DFT results

compound & symmetry & system & theory & remark & mean Fermi velocity vF [×10⁵ m/s] \\
\hline
MgIn & P4/mmm & r2SCAN structure & GGA-PBEsol & - & 14.6 \\
ScPtP & Pnma & crystal structure from r2SCAN, cell edges b, a, c in order of increasing length & HSE & its Fermi surface is small, so slight doping could change this greatly & 4.81 \\
CaRh2Si2 & I4/mmm & r²SCAN geometry & LAK & - & 7.26 \\
CsHg & P-1 & r²SCAN geometry, a < b < c setting & r2SCAN with spin–orbit coupling & - & 2.73 \\
Y2CuGe6 & Amm2 & r2SCAN structure, axes b < a < c & r²SCAN & - & 7.84 \\
SrAu2Sn2 & P4/nmm & r²SCAN geometry & LAK & - & 9.04 \\
Lu5Ge3C & P6_3/mcm & r²SCAN geometry & r2SCAN with spin–orbit coupling & - & 2.71 \\
cuprostibite (dicopper antimonide) & - & r²SCAN geometry & GGA-PBEsol & - & 9.68 \\
Zr2Ga3 & Fdd2 & geometry optimized at the r²SCAN level, axis convention c < a < b & HSE & - & 5.20 \\
L21 LuCu2In & - & r²SCAN geometry & r²SCAN & - & 7.90 \\
Sr5Al9 & R-3m & r²SCAN geometry & LAK & - & 5.27 \\
LaPt2B & P6_222 & r²SCAN geometry & GGA-PBEsol & - & 4.18 \\
full-Heusler ScNi2In & - & r²SCAN geometry & GGA-PBEsol & - & 5.20 \\
CsCl-type CaTl & Pm-3m & r2SCAN structure & HSE & - & 12.0 \\
BaCuN & C2/c & r2SCAN structure, axes b < c < a & LAK & its Fermi surface is small, so slight doping could change this greatly; it has a gap, or nearly one, in some functional, so may be no metal & 2.30 \\
ZrBeSi & P6_3/mmc & r²SCAN geometry & r²SCAN & - & 5.87 \\
RbIn4 & I4/mmm & r²SCAN geometry & LAK & - & 9.65 \\
NiSb3 & Im-3 & r²SCAN geometry & r2SCAN with spin–orbit coupling & - & 4.77 \\
Zr3Al2 & P4_2/mnm & r²SCAN geometry & r2SCAN with spin–orbit coupling & - & 2.45 \\
SrCd2Ga2 & I4/mmm & r2SCAN structure & GGA-PBEsol & - & 9.39 \\
Lu3Pd2Ga9 & Immm & r²SCAN geometry, a < b < c setting & LAK & - & 6.49 \\
Ba3Cd2As4 & C2/m & r2SCAN structure, axes b < c < a & r²SCAN & without dispersion, so weakly bound layers or chains may lie too far apart; its Fermi surface is small, so slight doping could change this greatly; it has a gap, or nearly one, in some functional, so may be no metal & 2.92 \\
MgCu4In & F-43m & r2SCAN structure & r²SCAN & - & 8.25 \\
Ca5Hg3 & I4/mcm & r²SCAN geometry & HSE & - & 4.93 \\